Simulation summary

cleavage of the Si–Ge bond by aqueous HF₂⁻ in the SiH(GeH₃)F-GeH₃ cluster model of SiGe, 3 additional explicit water molecules, 1 M etchant, associative mechanism
functional: ωB97M-V/C-PCM//B3LYP-D4
remark: this method missed its lab check; the change with temperature is unreliable; rough, as its top isn't a saddle; B3LYP-D4 and ωB97M-V disagree, so the saddle may be misplaced; ωB97M-V's barriers for Ge and SiGe are far above those from measured etch rates
log10 of the Eyring rate per bond in s⁻¹ (80 °C, 1 mol/L of etchant): 4.1

zinc blende GeSi, Zr_Ge, ordered structure, neutral charge state, off-center Zr, defect concentration 1×10²⁰ cm⁻³
functional: r²SCAN + T-matrix and Boltzmann transport
remark: this method missed its lab check; the real, disordered material conducts heat much less well
reduction of the lattice thermal conductivity at 300 K: 67 %
added thermal resistivity at 300 K: 16 m K/kW

amorphous HfO₂ with a surface OH density of 6.7 nm⁻², F atom (bonded to Xe, and to Hf of the surface) of intact adsorbed XeF2, adsorbed at an areal density of 0.84/nm²
functional: PBEsol ΔSCF on r²SCAN+rVV10 geometries
remark: not checked against measurements; one small patch, and a learned potential made the glass; at best metastable, as a reacted form is lower; less sure, as electrons probably drifted into a level that the hole pulls down
core-level F 1s binding-energy shift (relative to F bonded to Xe in gaseous XeF2): -1.31 eV

bare Ta(110) versus amorphous SiO2 with 4.1 OH per nm², initial uptake of MoCl5 with no inhibitor, precursor at 10 Pa
functional: transition-state theory on optB88-vdW//r²SCAN+rVV10 (no better than guessing on published processes)
remark: r2SCAN+rVV10 missed its lab check on sticking probabilities; first steps on ideal surfaces, not a film's selectivity; one patch of a glass that a learned potential made; the slab has a lower form; this approach missed its lab check on selectivity; uptake on SiO2 may be too low; uptake on Ta(110) may be too high
log10 of the uptake rate on Ta(110) over that on SiO2 (250 °C): 0.0
log10 of the uptake rate on Ta(110) over that on SiO2 (400 °C): 0.4
log10 of the uptake rate on Ta(110) over that on SiO2 (550 °C): 1.0

SiBr₂CH₃(ads) → CH₃(ads) + SiBr₂(ads) on NbSi₂(101̄2) with Si termination
functional: RPBE//rev-vdW-DF2
remark: not checked against measurements
reaction energy (each species adsorbed separately): 0.06 eV

wurtzite CoO(0001) with 5.7 bridging OH per nm² (a model of native cobalt oxide), pyridine adsorbed, 1.40 nm² supercell, gas pressure 10 Pa
functional: transition-state theory on r²SCAN+rVV10
remark: not checked against measurements; includes a rearrangement of the surface
log10 of the equilibrium fractional coverage by the intact molecule, ignoring reactions (250 °C): -1.6

amorphous Ga₂O₃, O atom (bonded to 3 Ga; 3.01 Å from the defect) at interstitial H (charge +1; as a hydroxyl; nearest metals Ga at 2.4 Å, Ga at 2.6 Å, Ga at 2.6 Å, Ga at 3.1 Å and Ga at 3.4 Å)
functional: r²SCAN
remark: such values missed their lab check; a learned potential made the glass; includes a lasting rearrangement of the glass
quadrupole coupling C_Q of ¹⁷O: 5.06 MHz
field-gradient asymmetry η: 0.15

tetragonal As2 Cs1 Rh2 [I4/mmm, No. 139], r2SCAN-relaxed structure
functional: HSE06
mean Fermi velocity: 7.11 ×10⁵ m/s

the gas-phase dissociative ionization e⁻ + Fe(CO)2(NO)2 → Fe(CO)2(NO)⁺ + NO + 2 e⁻
functional: ωB97M-V//ωB97X-D3(BJ)
remark: not checked against measurements; spin-contaminated
thermochemical threshold energy at 0 K: 8.66 eV

clean amorphous InGaZnO₄, Si atom (bonded to 2 H and 2 I, and to O of the surface) of intact adsorbed SiH2I2, adsorbed at an areal density of 0.86/nm²
functional: PBEsol ΔSCF on r²SCAN+rVV10 geometries
remark: not checked against measurements; one small patch, and a learned potential made the glass; at best metastable, as a reacted form is lower
core-level Si 2p3/2 binding-energy shift (relative to Si bonded to 2 H and 2 I in gaseous SiH2I2): -0.05 eV

TaB [Cmcm], r2SCAN structure, axes c < a < b
functional: HSE06 + Boltzmann transport with a constant mean free path
remark: the same calculation in r2SCAN missed its lab check
ordinary weak-field Hall coefficient at 295 K (negative if electron-like) (field along a): -5.92 ×10⁻¹⁰ m³/C
ordinary weak-field Hall coefficient at 295 K (negative if electron-like) (field along b): -4.36 ×10⁻¹⁰ m³/C
ordinary weak-field Hall coefficient at 295 K (negative if electron-like) (field along c): -9.10 ×10⁻¹⁰ m³/C
ordinary weak-field Hall coefficient at 295 K (negative if electron-like) (averaged over directions): -6.46 ×10⁻¹⁰ m³/C

protolytic elimination of CH₄ from In(CH₃)₃ + HI to form In(CH₃)₂I in the gas phase
functional: ωB97M-V//ωB97X-D3(BJ)
remark: this method missed its lab check on activation energies
activation enthalpy at 298 K (from separated reactants, singlet path): 13.6 kJ/mol

In substituting for one Rh atom 4.5 Å beneath the stepped Rh(211) surface
functional: RPBE on rescaled rev-vdW-DF2 geometries
remark: the same calculation in rev-vdW-DF2 missed its lab check on pure metals
substitution energy (In taken from gaseous InH3 minus 3/2 H2, Rh returned to solid Rh): -1.75 eV

the aqueous cleavage of the Si-Ge bond of SiH2(GeH3)-GeH3 (a cluster model of SiGe) by OH⁻ with N(CH3)4⁺, 3 further explicit waters, etchant at 1 mol/L, its parts already together, associative path
functional: r²SCAN-D4/SMD//B3LYP-D4
remark: this method missed its lab check; no saddle was found, so a constrained structure stands in for it
Gibbs energy of the second transition state relative to the separated reactants (Si-Ge breaks, 25 °C): 37.5 kJ/mol

trigonal Br2 La2 P1 [P3̄m1, No. 164], r2SCAN-relaxed structure
functional: HSE06 + Boltzmann transport with a constant mean free path
remark: not checked against measurements; without dispersion, so weakly bound layers or chains may lie too far apart
transverse orbital magnetoresistance Δρ/ρ (averaged over three axes, with field times mean free path at 100 T nm): 0.43 %
transverse orbital magnetoresistance Δρ/ρ (averaged over three axes, with field times mean free path at 1000 T nm): 30 %
longitudinal orbital magnetoresistance Δρ/ρ (averaged over three axes, with field times mean free path at 100 T nm): 0.16 %
longitudinal orbital magnetoresistance Δρ/ρ (averaged over three axes, with field times mean free path at 1000 T nm): 13 %

Cu(111) (bare) versus SiOCH, represented by methylated amorphous SiO₂ with 2.8 Si–CH₃ and 1.4 OH per nm², initial uptake of RuO4 after the inhibitor diethyl sulfide (100 Pa; a full layer wherever it stays), precursor pressure at the surface 10 Pa
functional: transition-state theory on rev-vdW-DF2//r²SCAN+rVV10 (no better than guessing on published processes)
remark: this method missed its lab check on sticking probabilities; first steps on ideal surfaces, not a film's selectivity; one patch of a glass that a learned potential made; the slab may have a lower form; this approach missed its lab check on selectivity; uptake on Cu(111) is rough; uptake on SiOCH may be too low
log10 of the uptake rate on Cu(111) over that on SiOCH (150 °C): 13.8
log10 of the uptake rate on Cu(111) over that on SiOCH (250 °C): 11.9
log10 of the uptake rate on Cu(111) over that on SiOCH (350 °C): 10.6